DFT results

We ran PBEsol on r2SCAN geometries on Zn-for-Ti substitution in amorphous Ti38B25N37 (arithmetic mean over sites) (remark: not checked against measurements; a learned potential made the glass; sites were chosen for an easy hop of the host's atom) and found that its binding energy to a neighbouring Ti vacancy (positive if they attract) is 0.23 eV. We ran r2SCAN+rVV10 on cleavage fracture on (001) planes in orthorhombic phosphorus (P) in Cmce (black-P (A17) type, a < c < b, cut between atomic planes 0.76 Å apart) and found that its rigid separation energy (at a rigid opening of 0.15 Å) is 0.032 J/m², its rigid separation energy (at a rigid opening of 0.3 Å) is 0.122 J/m², its rigid separation energy (at a rigid opening of 0.45 Å) is 0.258 J/m², its rigid separation energy (at a rigid opening of 0.6 Å) is 0.423 J/m², its rigid separation energy (at a rigid opening of 0.75 Å) is 0.600 J/m² and its rigid separation energy (at a rigid opening of 0.8 Å) is 0.660 J/m². We ran HISS on a Si dangling bond (backed by two Si and one Ge, a model of the Pb1 centre) near the interface of SiO2/Si0.75Ge0.25(001) strained to Si (1.0 Å into the Si0.75Ge0.25 from interface 1, total charge +1, reaction: Si-F → bare Si + F in a nearby bond) (remark: one path at one site in one model; the bonds that change differ from those named; the products have a lower arrangement; not checked against measurements) and found that its energy of the final state relative to the neutral passivated site alone and a hole at the valence edge of Si0.75Ge0.25 is 2.25 eV. When N at a vacancy of Cu near Cu on Al's site in monoclinic AlCu in C2/m (replacing one 4i Al atom whose nearest neighbor is Cu at 2.50 Å, cell with β = 125°) is calculated with PBEsol + defect scattering theory (remark: not checked against measurements), the residual resistivity in the dilute limit (averaged over directions) is 25.2 μΩ cm per at.%. We ran r2SCAN on HSE06 geometries on C on O's site next to Sc on Hf's site in HfZrO4 in Pc (polar orthorhombic phase, Hf and Zr in alternate (001) planes, charge 0, spin 1/2, on the O site with 2 Hf and 1 Zr at a mean 2.11 Å, about C1 symmetry, nucleus: O with 1 C at 1.39 Å, 1 Sc at 2.05 Å and 1 Zr at 2.12 Å, 1.39 Å from the atom with the most spin) (remark: this charge is never the stable one) and found that its quadrupole coupling eQVzz/h of ¹⁷O is -6.91 MHz and its net spin on the atom (in its Voronoi cell) is 0.145 electrons. We ran r2SCAN+rVV10 on wurtzite AlN with Ca on 8.33% of the cation sites and Zr on 8.33% of the cation sites ((0001) film at -2% biaxial strain, one quasi-random Al40Ca4Zr4N48 cell, uniform polarization reversal through the layered hexagonal structure) and found that its mean travel of the anions relative to the cations is 1.237 Å and its effective charge of an anion over its travel is -2.94 e. We ran HISS on N on O's site with added H near the interface of amorphous Al2O3 on ZnO(11-20) (located in ZnO, interface 1 at a distance of 2.3 Å) (remark: one site in one model; the passivant doesn't stay bonded at the defect; an unsure charge correction; not checked against measurements) and found that its binding energy (positive if bound) relative to a free H atom (Fermi level at the VBM of ZnO) is 4.27 eV. When a wurtzite-phase Al0.67Sc0.33N(0001) layer between two tungsten (110) contacts held at the same potential (8 cation planes thick, ordered alloy with zigzag chains of the rarer cation, bcc W strained to fit the film, abrupt single-domain model, with 1 N added for each outermost cation at its top interface, at the top electrode) is calculated with TASK on r2SCAN+rVV10 geometries (remark: the same calculation in r2SCAN+rVV10 missed its lab check; an electrode reconstructed; includes any change in the interface's bonding), the change in the electron barrier on polarization switching (pointing away from the electrode minus toward it) is 0.58 eV. When a surface O atom (bonded to 3 Al, and to Ta of the adsorbate; 0.2 Å above the adsorbate-free surface's top heavy atom) beside intact adsorbed Ta(NtBu)(NEt2)3 on clean (0001)-oriented α-Al2O3 surface (areal coverage of 0.73 per square nanometer) is calculated with PBEsol ΔSCF on r2SCAN+rVV10 geometries (remark: its lab check passed, but had no case like this; partly dissociated, with a bond stretched by over 18%), the core-level O 1s binding energy (from the vacuum level of the adsorbate-free surface, calibrated to one measured line) is 535.82 eV and the core-level O 1s binding-energy shift (relative to the substrate's own line) is 0.35 eV. We ran r2SCAN on (001) cleavage through a layer of substitutional O on Si sites in tetragonal molybdenum disilicide (MoSi2) in I4/mmm (C11b structure, O sheet of 2.44 nm⁻² or 1 per 4 primitive surface cells, uncharged cell, fracture plane between atomic layers spaced 1.33 Å, Si outermost on each face) (remark: not checked against measurements) and found that its change in the relaxed work of separation per O atom (its segregation energy from the crystal to the new surface, negative if it embrittles) is -4.67 eV, its relative change in the relaxed work of separation (from the pure crystal's) is -37.0 % and its relaxed work of separation (both faces together) is 3.10 J/m². We ran r2SCAN on an interstitial N atom (N_{i}) in bromellite (beryllia) (q = -1) and found that its on-site force constant of N (softest direction) is 18.8 eV/Å², its on-site force constant of N (intermediate direction) is 36.3 eV/Å² and its on-site force constant of N (stiffest direction) is 49.1 eV/Å². When an isolated F adatom on Rh(110) is calculated with transition-state theory on r2SCAN+rVV10 with PBEsol's prefactor (remark: this method missed its lab check on barriers; the slab's magnetism may be an artefact), the rate per path of hopping in the easiest direction (25 °C) is 1.7e+10 s⁻¹, the rate per path of hopping in the easiest direction (100 °C) is 5.7e+10 s⁻¹ and the rate per path of hopping in the easiest direction (250 °C) is 2.3e+11 s⁻¹. We ran HSE06 on F on O's site next to F on O's site in HfSiO4 in I41/amd (charge +1, spin 1/2, about C2 symmetry, nucleus: O with 1 Si at 1.63 Å and 2 Hf at 2.12 to 2.26 Å, 3.49 Å from the atom with the most spin, mean of 2 alike) (remark: this charge is never the stable one) and found that its isotropic ¹⁷O hyperfine coupling a is -1.39 MHz, its axial ¹⁷O hyperfine coupling b (A∥ = a + 2b) is -0.56 MHz, its quadrupole coupling eQVzz/h of ¹⁷O is -2.86 MHz, its field-gradient asymmetry η is 0.89, its net spin on the atom (in its Voronoi cell) is 0.003 electrons and its net p spin on the atom (in its PAW sphere) is 0.002 electrons. We ran LDA on a bilayer of H-MoSTe (Te-Mo-S from the bottom) on H-MoSTe (S-Mo-Te from the bottom) sliding from AbA BcB to AbA CaC stacking (sites lettered from the bottom, anions in capitals) (remark: not checked against measurements) and found that its lattice constant (fixed at the lone layer's) is 3.292 Å, its change in the electrostatic potential step (vacuum above minus below) is 48.7 mV, its switchable 2D polarization (half the magnitude of the change in the vertical dipole per area) is 0.215 pC/m, its sliding barrier is 16.34 meV per unit cell, its sliding barrier per area is 1.741 meV/Å² and its peak interlayer shear stress is 467 MPa. We ran HSE06 on a Ca–Nb defect pair (CaHf–NbHf) in monoclinic hafnium dioxide in P21/c (charge -2, spin 1/2, about C1 symmetry, nucleus: O with 1 Hf at 1.98 Å, 1 Nb at 1.99 Å and 1 Ca at 2.33 Å, 1.99 Å from the atom with the most spin) (remark: the sign means little, as η is near 1) and found that its quadrupole coupling eQVzz/h of ¹⁷O is 1.94 MHz and its field-gradient asymmetry η is 0.96. We ran HSE06 on a substitutional K impurity at the Y site (KY) in rhombohedral yttrium oxyfluoride in R-3m (remark: this charge state isn't settled) and found that its distance from the K atom to its nearest neighbour, F (charge +4) is 2.38 Å, its displacement of the K atom from the lattice site (charge +4) is 0.24 Å, its distance from the K atom to its nearest neighbour, F (charge +1) is 2.34 Å, its displacement of the K atom from the lattice site (charge +1) is 0.53 Å, its distance from the K atom to its nearest neighbour, F (charge 0) is 2.36 Å and its displacement of the K atom from the lattice site (charge 0) is 0.48 Å. We ran DD-r2SCAN on Ca on Ga's site next to Cl on O's site in beta-Ga2O3 in C2/m (in its lowest form at each charge) (remark: not checked against measurements) and found that its transition level above valence band (+1/0) is 1.25 eV, its pressure coefficient of the transition level's height above the valence band (+1/0) is -10 meV/GPa and its pressure coefficient of the transition level's depth below the conduction band (+1/0) is 54 meV/GPa. We ran DD-PBE0 on HSE06 geometries on Mg on Si's site next to P on Si's site in 4H-SiC in P63mc (4H polytype, charge 0, spin 1/2, on the quasi-cubic site of Si and the quasi-cubic site of Si, about C1 symmetry, nucleus: P with 4 C at 1.74 to 1.84 Å, part of the defect, 3.79 Å from the atom with the most spin) and found that its net spin on the atom (in its Voronoi cell) is 0.000 electrons. We ran r2SCAN on tetragonal titanium aluminide (TiAl) in P4/mmm (L1_0 phase compressed along [110] with lateral and shear stresses relaxed) and found that its transverse strain (perpendicular to the load and to [001], at 0.8% compressive strain) is 0.1 %, its transverse strain (perpendicular to the load and to [001], at 2% compressive strain) is 0.3 %, its transverse strain (perpendicular to the load and to [001], at 4% compressive strain) is 0.5 %, its transverse strain (perpendicular to the load and to [001], at 6% compressive strain) is 0.8 %, its transverse strain (perpendicular to the load and to [001], at 8% compressive strain) is 0.9 % and its transverse strain (perpendicular to the load and to [001], at 10% compressive strain) is 1.1 %. We ran r2SCAN on r2SCAN+rVV10 geometries on the adsorbed product of the step O-BiCl2* + Sb(SiMe3)3 → O-BiCl(Sb(SiMe3)2)* + SiMe3Cl (earlier: BiCl3 binds at O-H and loses Cl as HCl) on α-cristobalite SiO2(101) with 4.9 single silanols per nm² (coverage 0.61 per nm²) (remark: the product may have lower forms) and found that its shift of the vacuum level by the adsorbate (relative to the adsorbate-free surface) is -0.58 eV. When an O atom (bonded to 1 In and 2 Zn; to 1 In and 3 Zn without the defect; 2.79 Å from the defect) at an O vacancy (charge 0; the missing O was bonded to 2 In and 1 Ga; nearest metals In at 1.6 Å, Ga at 1.7 Å, In at 2.4 Å, Zn at 3.3 Å and In at 3.6 Å) in amorphous In-Ga-Zn-O (In:Ga:Zn = 5:1:6) is calculated with r2SCAN (remark: such values missed their lab check; a learned potential made the glass; it may ionize in a larger cell), the quadrupole coupling C_Q of ¹⁷O is 2.72 MHz and the field-gradient asymmetry η is 0.38. When CHCCHCO on the mixed aluminum/ruthenium-terminated RuAl (110) surface is calculated with detailed balance with unit sticking on RPBE//rev-vdW-DF2 (remark: the same calculation in rev-vdW-DF2 missed its lab check on binding energies), the log10 of the desorption rate constant in s⁻¹ (200 °C) is -10.4, the log10 of the desorption rate constant in s⁻¹ (300 °C) is -5.1 and the log10 of the desorption rate constant in s⁻¹ (400 °C) is -1.4. When the reaction O-H* + SiH(NMe2)3 → O-SiH(NMe2)2* + HNMe2 (first ligand exchange) on germanium (100)-(2×1) surface passivated with one OH and one H per dimer, OH groups in a line on one side of the dimer row (in-plane supercell area 1.28 nm²) is calculated with HSE06-D3(BJ)//r2SCAN+rVV10 (remark: not checked against measurements), the adsorption energy before reaction (negative if bound) is -0.87 eV, the reaction energy (from the separated reactants to the separated products) is -1.03 eV, the reaction energy (from the separated reactants to the separated products, at the best site found) is -1.26 eV, the reaction energy (from the separated reactants to the adsorbed products, before desorption) is -1.20 eV and the desorption energy of the gaseous product is 0.18 eV. We ran HISS + one-dimensional multiphonon theory with HSE06 coupling on a substitutional Rh impurity at the Ti site (RhTi) in antiferrodistortive strontium titanium oxide (overall spin moment 2 μB when the defect charge is +1, 1 μB when it is 0) (remark: depends on the cell's size; may include a distortion of the host itself; from an extrapolated curve; near or past the s-wave limit, so it only shows fast capture; such values missed their lab check badly, and real capture can be far faster) and found that its direct multiphonon capture cross-section at 300 K (hole capture at charge 0) is 1.9e-14 cm².